BiInAu₂Sn (space group P3m1) by PBEsol+D3(BJ) -> density of states N(E) averaged over approximately EF ± 0.4 eV 0.410 states/eV per atom
IrBa₂O₄ (space group I4/mmm), Fe_Ir center, 1 out of 5 by r²SCAN -> cell parameter a 4.017 Å, unit cell dimension c 13.35 Å, average of the 6 shortest interatomic distances from the doping site 2.042 Å, relative change in mean atomic volume 0.296 %
Co₂PrSi₂ (space group I4/mmm) by GGA-PBEsol -> cell parameter a 3.890 Å, unit cell dimension c 9.682 Å, density 7.139 g cm⁻³, mean nearest-neighbour (NN) spacing 2.418 Å, smallest interatomic separation 2.266 Å
Tl₂AgI₃ (space group R-3), Te_I center (1-fold site), 1 out of 18 by LDA -> total magnetization of the cell 1 μ_B, maximum spin magnetic moment on a single atom 0.625 μ_B
AgLuTe2 (space group P-3m1) by SCAN+rVV10 -> volume per atom 27.1 A^3/atom
CrGaF4 (space group C2/c), Ge substituting for Ga, 1 in 6 by r2SCAN+rVV10 -> calculated largest energy gap near the Fermi level 1.226 eV, calculated HOMO-LUMO gap 0.000 eV
Sn₂KI₅ (space group Fmmm), In_Sn center, 1 out of 8 by GGA-PBEsol -> ΔE_sub 0.61 eV
SnSi6 (space group Cm), neutral Sn vacancy (site 1 of 2), 42-atom cell by r²SCAN (remark: doubtful) -> total magnetization of the cell 0.342 μ_B, maximum spin magnetic moment on a single atom 0.035 μ_B
Mg3Cd2HgS6 (space group P3m1), Ga substituting for Hg, 1 in 4 by r²SCAN -> cell parameter a 4.100 Å, unit cell dimension c 19.83 Å, average of the 4 shortest interatomic distances from the doping site 2.323 Å, relative change in mean atomic volume -0.350 %
AlCoMn₂ (space group F-43m), Ag_Mn center (next to 4 Al and 4 Mn), Ag doping level: 12.5% by HSE06 (remark: doubtful: the moment doesn't fit the electron count, so bands are partly filled on this k-mesh) -> calculated HOMO-LUMO gap 0.000 eV, total magnetization of the cell 31.04 μ_B, maximum spin magnetic moment on a single atom 3.856 μ_B
Al₂CuO₄ (space group I4₁/amd), Mg_Cu center, 1 out of 4 by MACE-MPA-0 (machine-learned potential) -> ΔE_sub -5.11 eV
Cu₃InO₂ (space group Cmce), (010) surface, 11.0 Å slab by r²SCAN -> calculated lowest direct bandgap 0.562 eV
Co₃Fe₂Ge (space group P-3m1) by GGA-PBEsol -> elastic stiffness coefficient c13 125.9 GPa, elastic stiffness coefficient c33 380.9 GPa, elastic stiffness coefficient c44 74.03 GPa, maximum spin magnetic moment on a single atom 2.771 μ_B, isotropic Poisson ratio (VRH) 0.315, longitudinal acoustic velocity (polycrystalline average) 6.018 km/s
YInAl2N4 (space group I-4), neutral H interstitial, 40-atom cell, from the pure elements by MACE-MPA-0 (machine-learned potential) -> E_f 0.16 eV
Cu₂NiPd₃ (space group P4/mmm), (110) surface, 8.3 Å slab by HSE06 -> calculated VBM–CBM gap 0.00 eV
TaPt₃TeSe₇ (space group Pm) by r2SCAN+D3(BJ) -> mean interlayer distance 5.864 Å
Sc₃P₂ (space group Pnma), Sb_P center (7-fold site), 1 out of 16 by GGA-PBEsol -> density of states N(E) averaged over approximately EF ± 0.4 eV 0.764 states/eV per atom
CoPt2Al4 (space group R-3m), (0001) surface, 6.8 Å film by LDA -> work function φ 4.57 eV
Al₄CuAg₂ (space group R3m), Pb_Al center (next to 3 Ag, 6 Al and 3 Cu), 1 out of 16 by r²SCAN -> ΔE_sub 1.34 eV
ZrTaSi, (001) film, about 7 Å thick (on the ordered crystal's own axes), with Nb for the outermost Zr by HSE03+SOC -> calculated VBM–CBM gap 0.00 eV
CrLaAs₂, (11-20) surface slab, around 8 Å in thickness, indices relative to the ordered structure's axes by HSE06 -> magnetic moment 0.76 μB/atom
Bi₄SeS₃Cl₄ (space group Pm) by PET-OMat-S+D3(BJ) (machine-learned potential) -> Hill shear modulus 9.22 GPa, Hill-averaged Young's modulus 24.64 GPa, highest Gamma-point phonon wavenumber of the calculated cell 291.6 cm-1, isotropic Poisson ratio (VRH) 0.336
Sr5InAl8 (space group R-3m), neutral In-on-Sr antisite (18-fold site), 28-atom cell by EV93 -> density of states N(E) averaged over approximately EF ± 0.4 eV 0.442 states/eV per atom
Ga₂Pd₅Mg (space group I4/mmm), neutral Vac_Pd center (next to 4 Ga, 2 Mg and 6 Pd), cell size N_atoms = 32 by MGGAC -> density of states N(E) averaged over approximately EF ± 0.4 eV 0.278 states/eV per atom
Ni₅Ru (space group Pmmn) by r²SCAN -> density of states N(E) averaged over approximately EF ± 0.4 eV 0.956 states/eV per atom, spin polarization P close to the Fermi level -49.16 %, maximum spin magnetic moment on a single atom 1.607 μ_B
CdZn5SeTe5 (space group P3m1) by r2SCAN+D3(BJ) -> calculated largest energy gap near the Fermi level 1.517 eV, calculated HOMO-LUMO gap 1.517 eV
MgSr₃N (space group Pm-3m) by LDA -> density of states N(E) averaged over approximately EF ± 0.4 eV 0.822 states/eV per atom
PdCoGe₂Si₂ (space group R3m), Sn_Si center (4-fold site), 1 out of 8 by r2SCAN+SOC -> density of states N(E) averaged over approximately EF ± 0.4 eV 0.290 states/eV per atom
Pb₃O₄ (space group Pbam), Ta_Pb center (site 1 of 2), 1 out of 12 by r²SCAN -> unit cell dimension b 9.932 Å, unit cell dimension c 3.447 Å, average of the 6 shortest interatomic distances from the doping site 2.014 Å, relative change in mean atomic volume -0.478 %
W₃NbS₅Te₃ (space group P3m1), N_S center (site 3 of 5), 1 out of 15 by r2SCAN+D3(BJ)-ATM+SOC -> ΔE_sub 1.90 eV
ZnNi₂RhSc₄ (space group R-3m) by r²SCAN -> cell parameter a 4.536 Å, unit cell dimension c 22.32 Å
Zr4NbC4 (space group I4/m), (001) surface, 7.0 Å film by PET-OMat-S (machine-learned potential) -> γ_surf 1.60 J m-2